Relaxed structures from a DFT study of these cases:
- an O vacancy with added H and OH near the interface of SiO2 on Si(001) (model 2)
- an O vacancy near the interface of SiO2 on Si(001) (model 2)

They can include metastable forms and reference structures, such as a clean host or a free molecule. Learned potentials proposed many of the starting structures, and made any amorphous part.

A periodic cell (H8O84Si167, charge +2), relaxed in HSE06:
259
Lattice="12.1738 0 0 0 12.1738 0 0.0833 -0.0539 29.9199" pbc="T T T"
H 12.085 8.166 0.071
Si 9.028 6.949 0.232
Si 7.021 10.754 0.55
Si 4.091 5.257 0.677
O 7.817 7.934 0.69
Si 0.916 0.415 0.837
O 8.574 5.581 0.961
Si 10.039 3.016 1.109
O 3.871 6.804 1.085
Si 11.126 7.754 1.108
H 3.509 1.231 1.167
Si 4.896 1.76 1.236
Si 12.171 4.104 1.23
O 2.027 11.436 1.168
Si 10.897 11.648 1.283
O 2.966 9.104 1.906
Si 7.292 8.853 1.954
Si 6.137 0.056 2.22
Si 1.111 2.345 2.305
Si 8.715 4.592 2.253
Si 4.724 3.763 2.375
Si 3.524 7.657 2.426
Si 9.904 1.155 2.497
Si 12.025 6.071 2.477
Si 10.973 9.655 2.479
Si 2.496 10.568 2.465
Si 6.718 4.273 3.547
Si 5.569 8.011 3.518
Si 7.912 0.666 3.644
Si 9.01 9.194 3.629
Si 4.341 11.5 3.617
Si 2.94 3.009 3.677
Si 1.772 6.678 3.705
Si 10.252 5.461 3.836
Si 0.616 10.223 3.834
Si 11.63 1.82 3.881
Si 6.109 6.13 4.898
Si 3.659 1.167 4.97
Si 7.287 2.479 4.996
Si 2.371 4.839 5.047
Si 9.614 7.356 5.047
Si 4.918 9.719 5.02
Si 8.47 10.998 5.02
Si 0.028 12.108 5.126
Si 10.951 3.657 5.164
Si 1.2 8.429 5.169
Si 5.465 1.83 6.347
Si 4.269 5.48 6.301
Si 1.875 0.565 6.407
Si 9.091 3.033 6.426
Si 7.834 6.706 6.405
Si 11.476 7.889 6.428
Si 3.081 9.094 6.397
Si 6.683 10.362 6.403
Si 10.314 11.543 6.397
Si 0.598 4.273 6.482
Si 6.072 0.011 7.731
Si 4.857 3.659 7.708
Si 3.657 7.27 7.734
Si 9.719 1.192 7.756
Si 1.23 2.397 7.759
Si 8.477 4.874 7.757
Si 12.118 6.091 7.807
Si 7.255 8.534 7.764
Si 10.912 9.731 7.769
Si 2.459 10.919 7.759
Si 7.9 0.577 9.097
Si 11.566 1.778 9.106
Si 3.043 3.034 9.103
Si 6.665 4.245 9.113
Si 10.297 5.459 9.141
Si 1.808 6.717 9.104
Si 5.439 7.916 9.12
Si 9.085 9.125 9.114
Si 0.594 10.34 9.093
Si 4.265 11.569 9.103
Si 7.263 2.378 10.443
Si 10.923 3.598 10.448
Si 2.415 4.876 10.433
Si 3.638 1.195 10.473
Si 6.07 6.095 10.458
Si 9.7 7.317 10.468
Si 1.198 8.543 10.476
Si 4.843 9.756 10.472
Si 8.509 10.947 10.485
Si 12.177 12.134 10.496
Si 5.46 1.767 11.834
Si 9.097 2.934 11.782
Si 0.581 4.249 11.768
Si 4.243 5.473 11.792
Si 7.888 6.721 11.826
Si 11.518 7.947 11.82
Si 3.006 9.201 11.834
Si 6.667 10.374 11.82
Si 1.834 0.565 11.865
Si 10.35 11.516 11.861
Si 8.445 4.791 13.042
Si 1.225 2.446 13.123
Si 4.868 3.628 13.124
Si 12.092 6.083 13.091
Si 3.647 7.345 13.085
Si 9.696 1.139 13.213
Si 7.302 8.588 13.188
Si 10.967 9.72 13.298
Si 2.419 10.946 13.34
Si 6.013 12.121 13.253
Si 1.777 6.727 14.338
Si 10.245 5.369 14.39
Si 11.587 1.817 14.451
Si 3.071 3.003 14.472
Si 6.691 4.22 14.478
Si 5.451 7.963 14.468
Si 7.851 0.519 14.583
Si 9.082 9.271 14.66
Si 4.255 11.497 14.748
Si 0.567 10.381 14.753
Si 9.106 7.086 15.504
Si 2.574 4.986 15.62
Si 6.201 6.147 15.712
Si 7.381 2.437 15.834
Si 10.925 3.621 15.802
Si 1.338 8.411 15.926
Si 12.135 0.169 16.026
Si 3.66 1.275 15.969
Si 4.902 9.576 16.108
Si 8.46 11.024 16.179
O 7.743 6.643 16.283
H 10.477 7.115 16.64
Si 0.724 4.3 16.844
Si 4.195 6.007 17.024
Si 10.092 0.298 17.248
Si 5.568 1.971 17.196
Si 9.311 2.603 17.198
Si 11.888 7.378 17.261
Si 3.311 8.231 17.311
Si 1.813 0.826 17.369
Si 6.766 9.955 17.555
O 0.208 5.792 17.789
O 5.34 3.329 18.062
O 6.023 0.832 18.245
H 2.188 11.834 18.203
Si 1.518 2.902 18.521
O 9.098 3.375 18.645
Si 4.295 4.38 18.694
H 12.162 5.639 18.723
O 11.461 7.905 18.694
O 2.989 8.496 18.895
O 2.92 3.573 19.011
O 10.137 10.115 19.007
Si 6.022 11.6 19.029
O 8.904 7.878 19.396
Si 7.332 8.396 19.363
Si 10.547 11.644 19.375
O 6.301 7.135 19.5
Si 10.318 8.639 19.589
O 4.538 11.356 19.625
O 0.462 3.089 19.738
O 12.106 11.751 19.832
O 4.89 4.956 20.069
Si 8.902 3.176 20.253
O 7.068 11.665 20.259
O 7.941 1.914 20.503
Si 2.955 8.326 20.518
H 7.145 9.21 20.58
O 9.647 12.104 20.632
Si 5.413 6.37 20.651
O 2.362 0.028 20.792
O 10.34 2.846 20.898
O 1.452 7.908 20.946
Si 8.146 0.403 21.036
O 8.26 4.462 20.99
O 4.101 7.271 20.977
O 10.997 8.718 21.029
Si 3.679 11.27 20.991
Si 0.789 -0.036 21.17
Si 11.919 2.806 21.171
O 3.251 9.736 21.209
O 0.261 1.385 21.707
O 11.716 6.42 21.82
Si 12.226 7.949 21.775
O 6.343 5.99 21.916
O 4.572 11.709 22.242
O 0.101 3.913 22.258
Si 7.352 4.773 22.32
O 0.625 11.03 22.296
H 7.978 0.282 22.482
O 6.581 3.411 22.736
Si 11.995 5.323 22.973
O 0.17 8.682 23.207
O 8.25 5.213 23.587
Si 12.23 10.262 23.587
O 4.982 1.573 23.737
O 1.138 5.81 23.735
Si 4.618 0.011 23.787
O 10.71 10.762 23.804
O 10.793 5.322 24.02
Si 6.11 2.652 24.095
O 3.166 11.929 24.439
Si 9.417 4.798 24.642
O 5.734 11.402 24.626
O 7.337 1.883 24.827
O 9.558 3.189 24.756
O 8.213 10.633 24.792
O 0.973 10.563 24.879
O 3.221 5.237 25.015
O 5.593 6.362 24.956
O 6.321 8.882 24.965
Si 9.725 11.106 25.046
O 5.468 3.758 25.059
O 9.654 0.549 25.227
Si 1.642 5.42 25.211
Si 6.732 10.389 25.368
Si 8.833 1.927 25.458
Si 4.728 5.107 25.498
Si 2.395 11.017 25.52
O 0.955 3.998 25.617
Si 6.03 7.604 25.89
O 3.292 9.734 25.911
O 9.181 5.474 26.089
O 1.266 6.634 26.212
O 10.319 10.201 26.237
O 2.897 2.497 26.536
O 7.352 7.244 26.741
O 0.438 1.579 26.845
Si 1.363 2.931 26.776
O 4.829 7.912 26.922
O 2.15 11.802 26.903
O 8.76 2.225 27.038
O 6.66 10.546 26.993
O 4.722 5.156 27.111
H 3.596 2.615 27.184
Si 8.25 6.027 27.296
Si 3.717 9.003 27.301
O 12.014 8.519 27.512
Si 1.08 7.444 27.605
Si 11.129 9.891 27.59
Si 0.893 0.255 27.694
O 7.284 4.809 27.769
O 2.416 8.302 27.944
O 12.011 11.222 27.867
O 5.406 2.913 28.094
O 1.144 3.715 28.155
Si 5.749 4.504 28.156
O 5.48 0.289 28.285
O 4.418 10.043 28.337
Si 5.822 10.868 28.371
O 9.276 0.165 28.527
O 9.115 6.589 28.547
Si 8.855 1.726 28.555
O 0.9 6.294 28.747
O 10.004 9.805 28.774
Si 5.84 1.671 29.051
O 1.253 0.756 29.193
O 7.431 1.813 29.303
Si 1.289 4.805 29.312
O 9.842 2.66 29.426
O 5.46 5.122 29.61
Si 9.386 11.101 29.601
O 2.846 4.742 29.798

A periodic cell (H8O84Si167, charge +1, net moment 1 μB), relaxed in HSE06:
259
Lattice="12.1738 0 0 0 12.1738 0 0.0833 -0.0539 29.9199" pbc="T T T"
H 12.077 8.167 0.08
Si 9.026 6.957 0.244
Si 7.008 10.751 0.565
Si 4.069 5.254 0.682
O 7.81 7.935 0.702
Si 0.906 0.41 0.837
O 8.569 5.581 0.958
Si 10.019 3.012 1.108
O 3.836 6.8 1.087
Si 11.12 7.759 1.121
H 3.501 1.232 1.164
Si 4.888 1.76 1.245
O 2.017 11.436 1.176
Si 12.149 4.106 1.25
Si 10.885 11.647 1.288
O 2.95 9.108 1.911
Si 7.28 8.854 1.967
Si 6.125 0.058 2.233
Si 1.097 2.344 2.308
Si 8.701 4.596 2.255
Si 4.71 3.765 2.38
Si 3.505 7.659 2.432
Si 9.89 1.156 2.499
Si 12.011 6.077 2.49
Si 10.962 9.66 2.491
Si 2.483 10.572 2.477
Si 6.703 4.284 3.549
Si 5.551 8.018 3.521
Si 8.997 9.205 3.639
Si 4.325 11.508 3.626
Si 7.899 0.676 3.652
Si 2.923 3.017 3.681
Si 1.756 6.689 3.718
Si 10.233 5.471 3.841
Si 0.602 10.236 3.846
Si 11.614 1.827 3.886
Si 6.094 6.142 4.9
Si 3.643 1.179 4.976
Si 7.272 2.493 5.001
Si 4.903 9.729 5.026
Si 8.457 11.012 5.03
Si 2.354 4.849 5.053
Si 9.599 7.367 5.055
Si 12.185 12.123 5.139
Si 10.936 3.669 5.168
Si 1.183 8.443 5.178
Si 4.252 5.499 6.302
Si 1.859 0.586 6.417
Si 5.447 1.847 6.352
Si 9.074 3.054 6.432
Si 7.815 6.723 6.408
Si 11.46 7.909 6.436
Si 3.064 9.115 6.402
Si 6.667 10.379 6.407
Si 10.296 11.564 6.412
Si 0.58 4.291 6.489
Si 6.054 0.029 7.736
Si 4.843 3.684 7.706
Si 3.636 7.292 7.734
Si 9.697 1.219 7.768
Si 1.212 2.42 7.769
Si 8.46 4.896 7.764
Si 12.102 6.112 7.815
Si 7.238 8.551 7.764
Si 10.897 9.752 7.78
Si 2.446 10.941 7.768
Si 7.873 0.608 9.107
Si 11.546 1.805 9.117
Si 3.029 3.074 9.102
Si 6.643 4.274 9.115
Si 10.277 5.491 9.147
Si 1.791 6.747 9.111
Si 5.416 7.941 9.114
Si 9.064 9.146 9.116
Si 0.582 10.364 9.102
Si 4.25 11.593 9.115
Si 2.401 4.911 10.443
Si 12.158 -0.015 10.503
Si 3.628 1.24 10.465
Si 7.231 2.414 10.455
Si 10.904 3.633 10.452
Si 6.046 6.128 10.452
Si 9.682 7.348 10.48
Si 1.182 8.571 10.491
Si 4.829 9.774 10.478
Si 8.487 10.972 10.48
Si 1.825 0.624 11.846
Si 9.072 2.976 11.778
Si 0.558 4.305 11.773
Si 4.228 5.523 11.802
Si 7.851 6.762 11.817
Si 11.501 7.983 11.836
Si 2.996 9.223 11.848
Si 6.654 10.395 11.822
Si 5.421 1.826 11.86
Si 10.329 11.513 11.858
Si 8.409 4.836 13.023
Si 1.2 2.498 13.112
Si 12.053 6.119 13.114
Si 3.631 7.374 13.126
Si 5.988 -0.019 13.235
Si 9.68 1.153 13.169
Si 4.818 3.694 13.168
Si 7.319 8.629 13.193
Si 10.947 9.743 13.335
Si 2.42 11.013 13.302
Si 11.553 1.847 14.407
Si 10.169 5.448 14.383
Si 1.734 6.798 14.373
Si 7.85 0.507 14.534
Si 2.985 3.119 14.511
Si 6.678 4.266 14.483
Si 5.466 8.026 14.468
Si 9.097 9.151 14.71
Si 0.605 10.451 14.715
Si 4.231 11.562 14.741
Si 10.8 3.616 15.712
Si 2.415 5.055 15.747
Si 6.233 6.218 15.711
Si 7.361 2.411 15.776
Si 9.229 7.047 15.829
Si 3.624 1.365 15.941
Si 1.355 8.539 15.911
Si 12.127 0.22 15.975
Si 4.888 9.651 16.111
Si 8.461 10.994 16.109
O 7.704 6.662 16.396
H 12.206 8.024 16.571
Si 0.266 4.835 16.753
Si 4.169 6.14 16.941
Si 5.541 2.052 17.142
Si 10.088 0.222 17.184
Si 9.265 2.514 17.152
Si 11.084 6.668 17.163
Si 1.774 0.961 17.337
Si 3.29 8.321 17.314
Si 6.737 10.099 17.559
O 5.432 3.495 17.892
H 2.15 12.015 18.231
O 5.869 0.991 18.315
O 0.459 4.031 18.354
O 8.99 3.195 18.64
Si 4.393 4.531 18.556
O 11.229 7.216 18.693
O 10.772 9.816 18.658
Si 1.67 2.858 18.812
O 3.021 3.69 18.786
H 11.835 3.974 18.921
O 3.043 8.509 18.929
Si 5.964 11.74 19.054
Si 10.684 11.36 19.174
O 8.885 8.138 19.425
Si 10.469 8.434 19.442
Si 7.309 8.554 19.36
O 6.382 7.209 19.482
O 4.497 11.411 19.668
O 12.128 11.803 19.79
O 4.965 5.007 19.98
Si 9.204 3.07 20.239
O 1.22 2.731 20.345
O 6.994 11.914 20.286
O 10.839 3.092 20.41
O 9.578 11.415 20.363
Si 3.035 8.293 20.542
Si 5.529 6.386 20.605
H 7.017 9.338 20.582
O 8.683 1.675 20.817
O 2.306 0.013 20.925
O 11.143 8.56 20.89
Si 8.373 0.104 21.023
O 4.235 7.291 21.007
O 1.575 7.779 21.011
Si 3.65 11.267 21.037
O 8.488 4.267 21.056
O 3.259 9.721 21.238
Si 0.714 12.049 21.206
Si 12.118 2.683 21.343
Si 0.122 7.798 21.735
O 6.509 5.898 21.804
O 11.795 6.26 21.818
O 12.168 1.171 21.889
O 0.552 10.827 22.207
Si 7.462 4.662 22.274
O 4.569 11.693 22.277
H 8.266 11.975 22.445
O 12.186 3.73 22.535
O 6.617 3.333 22.672
Si 12.005 5.249 23.053
O 0.124 8.53 23.186
Si 12.203 10.113 23.547
O 8.274 5.115 23.598
Si 4.615 -0.003 23.816
O 4.994 1.558 23.775
O 1.17 5.742 23.771
O 10.7 10.653 23.808
Si 6.16 2.619 24.061
O 10.801 5.37 24.096
O 3.155 11.911 24.456
Si 9.439 4.765 24.676
O 5.725 11.391 24.668
O 7.4 1.854 24.776
O 9.634 3.159 24.788
O 0.986 10.462 24.804
O 8.21 10.625 24.821
O 5.59 6.368 24.933
O 5.556 3.758 25.019
O 3.256 5.156 25.026
O 6.326 8.873 24.992
Si 9.738 11.059 25.048
O 9.703 0.507 25.212
Si 1.683 5.37 25.244
Si 8.882 1.887 25.445
Si 6.732 10.38 25.398
Si 4.777 5.08 25.475
Si 2.372 10.958 25.492
O 0.988 3.959 25.663
Si 6.024 7.587 25.9
O 3.288 9.693 25.903
O 9.164 5.434 26.118
O 1.317 6.598 26.235
O 10.318 10.162 26.252
O 2.883 2.405 26.652
Si 1.355 2.888 26.829
O 7.336 7.204 26.755
O 0.42 1.543 26.857
O 4.823 7.888 26.934
O 2.091 11.728 26.875
O 8.761 2.175 27.024
O 6.667 10.533 27.023
O 4.776 5.134 27.087
H 3.604 2.653 27.237
Si 8.25 6.006 27.324
Si 3.712 8.984 27.304
O 12.012 8.487 27.515
Si 1.086 7.419 27.616
Si 11.118 9.854 27.609
Si 0.874 0.212 27.697
O 7.307 4.783 27.83
O 11.985 11.19 27.898
O 2.412 8.29 27.96
O 5.402 2.906 28.109
O 1.097 3.681 28.194
Si 5.761 4.491 28.174
O 5.461 0.277 28.295
O 4.409 10.031 28.334
Si 5.812 10.858 28.389
O 9.273 0.138 28.53
Si 8.852 1.699 28.551
O 9.119 6.599 28.556
O 0.888 6.275 28.758
O 9.988 9.773 28.79
Si 5.831 1.656 29.061
O 1.256 0.724 29.187
O 7.426 1.79 29.294
Si 1.268 4.788 29.335
O 9.83 2.644 29.421
O 5.437 5.131 29.61
Si 9.377 11.081 29.612
O 2.834 4.726 29.791

A periodic cell (H8O84Si167, charge +1, net moment 1 μB), relaxed in HSE06:
259
Lattice="12.1738 0 0 0 12.1738 0 0.0833 -0.0539 29.9199" pbc="T T T"
H 12.106 8.163 0.069
Si 9.051 6.939 0.22
Si 7.04 10.745 0.551
Si 4.109 5.249 0.678
O 7.84 7.923 0.681
Si 0.935 0.408 0.839
O 8.598 5.569 0.949
Si 10.056 3.007 1.109
O 3.889 6.797 1.082
Si 11.146 7.747 1.103
H 3.531 1.224 1.163
Si 4.918 1.752 1.238
Si 0.014 4.095 1.236
O 2.046 11.429 1.165
Si 10.916 11.641 1.285
O 2.985 9.098 1.902
Si 7.315 8.842 1.95
Si 6.157 0.047 2.223
Si 8.735 4.588 2.25
Si 1.131 2.337 2.307
Si 4.744 3.756 2.375
Si 3.543 7.652 2.426
Si 9.924 1.149 2.498
Si 12.045 6.067 2.476
Si 10.993 9.647 2.478
Si 2.515 10.562 2.466
Si 6.738 4.271 3.544
Si 5.589 8.009 3.515
Si 7.931 0.661 3.645
Si 9.03 9.189 3.627
Si 4.358 11.495 3.618
Si 2.96 3.005 3.679
Si 1.792 6.676 3.706
Si 10.271 5.459 3.833
Si 0.635 10.219 3.835
Si 11.649 1.814 3.883
Si 6.131 6.13 4.894
Si 3.679 1.163 4.972
Si 7.307 2.478 4.994
Si 2.39 4.837 5.047
Si 9.636 7.353 5.047
Si 4.939 9.717 5.021
Si 8.491 10.995 5.021
Si 0.046 12.105 5.13
Si 10.972 3.655 5.161
Si 1.22 8.427 5.17
Si 5.484 1.831 6.347
Si 4.29 5.484 6.297
Si 1.894 0.563 6.411
Si 9.111 3.033 6.423
Si 7.854 6.705 6.402
Si 11.497 7.889 6.43
Si 3.101 9.095 6.399
Si 6.704 10.363 6.403
Si 10.332 11.542 6.403
Si 0.617 4.272 6.482
Si 6.095 0.014 7.732
Si 4.88 3.667 7.701
Si 3.678 7.272 7.735
Si 9.734 1.195 7.76
Si 1.247 2.397 7.762
Si 8.501 4.873 7.754
Si 12.139 6.091 7.809
Si 7.276 8.533 7.761
Si 10.933 9.731 7.774
Si 2.481 10.92 7.765
Si 7.916 0.584 9.108
Si 11.581 1.78 9.111
Si 3.065 3.049 9.094
Si 6.689 4.247 9.106
Si 10.316 5.463 9.143
Si 1.829 6.721 9.106
Si 5.462 7.918 9.117
Si 9.103 9.124 9.115
Si 0.615 10.34 9.1
Si 4.291 11.572 9.105
Si 2.435 4.882 10.437
Si 6.1 6.095 10.448
Si 3.669 1.215 10.455
Si 7.277 2.392 10.454
Si 10.941 3.604 10.452
Si 9.718 7.319 10.472
Si 1.219 8.543 10.485
Si 4.872 9.757 10.473
Si 8.526 10.946 10.486
Si 12.191 12.136 10.501
Si 1.866 0.595 11.833
Si 5.468 1.788 11.849
Si 9.113 2.953 11.791
Si 0.594 4.27 11.775
Si 4.276 5.48 11.781
Si 7.903 6.728 11.828
Si 11.534 7.95 11.828
Si 3.036 9.201 11.833
Si 6.694 10.366 11.831
Si 10.365 11.496 11.868
Si 1.246 2.46 13.111
Si 4.869 3.652 13.15
Si 8.468 4.81 13.057
Si 12.095 6.091 13.111
Si 3.681 7.34 13.081
Si 9.707 1.133 13.194
Si 7.342 8.587 13.202
Si 6.031 12.128 13.244
Si 10.981 9.707 13.324
Si 2.447 10.982 13.291
Si 1.79 6.778 14.323
Si 11.603 1.805 14.414
Si 10.24 5.412 14.426
Si 3.048 3.062 14.502
Si 6.712 4.227 14.488
Si 5.485 7.964 14.47
Si 7.873 0.498 14.576
Si 9.125 9.145 14.704
Si 0.631 10.407 14.702
Si 4.261 11.518 14.725
Si 10.913 3.589 15.745
Si 2.503 5.052 15.663
Si 6.24 6.156 15.734
Si 7.396 2.415 15.829
Si 9.226 7.025 15.809
Si 1.524 8.529 15.81
Si 3.663 1.299 15.949
Si 12.165 0.164 15.976
Si 4.909 9.602 16.085
Si 8.502 10.972 16.139
O 7.732 6.591 16.39
Si 0.598 4.4 16.869
Si 4.191 6.057 16.998
H 11.882 8.145 17.075
Si 10.129 0.23 17.203
Si 5.562 2.006 17.182
Si 9.337 2.549 17.18
Si 1.8 0.889 17.331
Si 3.334 8.275 17.287
Si 10.862 7.131 17.483
Si 6.744 10.024 17.524
O 11.942 5.747 17.811
O 5.327 3.399 17.985
H 2.167 11.939 18.224
O 5.992 0.933 18.313
Si 1.476 2.972 18.48
O 9.136 3.316 18.639
Si 4.271 4.424 18.647
H 11.927 5.577 18.766
O 2.901 3.605 18.949
O 3.026 8.521 18.884
O 10.361 9.912 18.907
O 10.371 7.289 19.012
Si 5.991 11.655 19.002
Si 10.618 11.486 19.28
O 6.279 7.122 19.535
Si 6.934 8.626 19.522
O 4.511 11.396 19.606
O 0.478 3.085 19.756
Si 10.009 8.641 19.842
O 12.143 11.705 19.813
O 4.857 4.935 20.056
Si 8.925 3.126 20.243
O 8.44 8.592 20.167
O 7.044 11.638 20.234
O 8.028 1.824 20.506
Si 2.956 8.328 20.494
H 6.096 9.361 20.488
O 9.649 11.897 20.512
Si 5.376 6.339 20.656
O 2.365 0.032 20.82
O 10.356 2.86 20.927
O 1.434 7.929 20.896
Si 8.203 0.291 20.982
O 8.227 4.4 20.956
O 4.062 7.243 20.991
Si 3.68 11.268 20.982
O 10.998 8.736 21.091
Si 11.936 2.794 21.177
O 3.255 9.733 21.205
Si 0.788 12.116 21.16
O 0.24 1.356 21.701
O 11.745 6.41 21.823
Si 0.066 7.945 21.772
O 6.305 5.929 21.919
O 4.585 11.693 22.235
O 0.132 3.891 22.276
Si 7.339 4.726 22.292
O 0.627 11.018 22.3
H 8.09 0.149 22.432
O 6.588 3.358 22.731
Si 12.012 5.309 22.971
O 0.225 8.659 23.215
O 8.253 5.174 23.552
Si 0.075 10.237 23.586
O 1.146 5.798 23.748
Si 4.627 -0.015 23.78
O 4.982 1.548 23.758
O 10.722 10.72 23.809
O 10.797 5.305 24.007
Si 6.121 2.62 24.097
O 3.176 11.9 24.436
Si 9.417 4.776 24.615
O 5.744 11.378 24.623
O 9.565 3.167 24.743
O 7.347 1.853 24.835
O 8.225 10.611 24.797
O 0.979 10.55 24.887
O 3.236 5.212 25.015
O 5.604 6.346 24.957
O 6.331 8.864 24.969
Si 9.739 11.082 25.045
O 5.49 3.741 25.056
O 9.67 0.526 25.22
Si 1.657 5.404 25.216
Si 6.743 10.371 25.367
Si 8.849 1.905 25.451
Si 4.744 5.086 25.494
Si 2.404 10.998 25.521
O 0.969 3.985 25.628
Si 6.038 7.587 25.894
O 3.298 9.713 25.918
O 9.173 5.457 26.062
O 1.293 6.619 26.221
O 10.329 10.186 26.246
O 2.912 2.481 26.545
O 7.359 7.228 26.747
O 0.453 1.564 26.847
Si 1.378 2.917 26.784
O 4.838 7.894 26.927
O 2.168 11.788 26.904
O 8.789 2.208 27.031
O 6.672 10.532 26.993
O 4.739 5.137 27.108
H 3.612 2.605 27.19
Si 8.264 6.008 27.286
Si 3.729 8.988 27.308
O 12.03 8.504 27.513
Si 1.097 7.429 27.611
Si 11.145 9.877 27.593
Si 0.911 0.239 27.695
O 7.3 4.791 27.768
O 12.03 11.206 27.868
O 2.429 8.289 27.958
O 5.42 2.899 28.095
O 1.159 3.698 28.163
Si 5.765 4.489 28.155
O 5.494 0.276 28.287
O 4.434 10.029 28.34
Si 5.839 10.855 28.373
O 9.299 0.152 28.526
O 9.136 6.571 28.534
Si 8.878 1.713 28.55
O 0.912 6.278 28.751
O 10.023 9.792 28.781
Si 5.858 1.658 29.052
O 1.271 0.745 29.192
O 7.45 1.801 29.293
Si 1.305 4.791 29.319
O 9.859 2.651 29.423
O 5.476 5.114 29.606
Si 9.406 11.092 29.605
O 2.865 4.734 29.796
